First-principles data

Stillinger-Weber (force field) predicts that Cd₂SSe [R3m, No. 160] (R3m atomic arrangement with 38% mixed pairs) has a relative energy vs. the R3m ordering with 25% heteroatomic pairs of 0.001 meV atom⁻¹.